Computed values

According to DFT-PBEsol, Ga3BSb4 (R3m) has an enthalpy of formation of 0.12 eV atom⁻¹. According to SCAN, RhYTe (F-43m, cubic) (remark: doubtful: it includes the strain energy of another functional's geometry) has an enthalpy of formation of -1.29 eV atom⁻¹. At the DFT-r2SCAN level, TlRbTe (R3m, rhombohedral) shows an enthalpy of formation of -0.77 eV atom⁻¹. According to DFT-PBEsol, GaAgPt2 (I4/mmm, tetragonal) has an enthalpy of formation of -0.33 eV atom⁻¹. At the DFT-r2SCAN level, Cu2ZnGeSe4 (I-4) shows an enthalpy of formation of -0.44 eV atom⁻¹. At the r²SCAN+D3(BJ) level, BiLi2SbSe4 (P2/m, monoclinic) shows an enthalpy of formation of -0.78 eV atom⁻¹. At the PET-MAD-S 1.6 (machine-learned potential) level, TlYSSe (P-6m2, hexagonal) shows an enthalpy of formation of -1.70 eV atom⁻¹. According to PET-OMat-S (machine-learned potential), Ba2GaTe4 (P21/m) has an enthalpy of formation of -1.15 eV atom⁻¹.